DFT results

When SrHfO3 perovskite (2 Na_Sr + 1 O vacancy per 8 f.u.) (lowest-energy configuration found, zero stress, space group Pm) is calculated with r2SCAN+rVV10 (remark: not checked against measurements), the mean Sr–X distance (X = bonded atom) is 2.673 angstrom, the shortest nearest-neighbour bond length at Sr sites is 2.445 angstrom, the Sr-site ECoN is 8.1, the max. Sr displacement from ideal site is 0.24 angstrom, the mean Na–X distance (X = bonded atom) is 2.536 angstrom and the shortest nearest-neighbour bond length at Na sites is 2.415 angstrom.
When perovskite SrHfO3 with 1 In and 1 Nb both substituting for Hf per 8 formula units (minimum-energy configuration among those examined, no residual stress, sp. gr. P-1) is calculated with r2SCAN+rVV10 (remark: not checked against measurements), the mean Sr–X distance (X = bonded atom) is 2.684 angstrom, the shortest nearest-neighbour bond length at Sr sites is 2.471 angstrom, the Sr-site ECoN is 8.2, the max. Sr displacement from ideal site is 0.22 angstrom, the mean Hf–X distance (X = bonded atom) is 2.076 angstrom and the shortest nearest-neighbour bond length at Hf sites is 2.040 angstrom.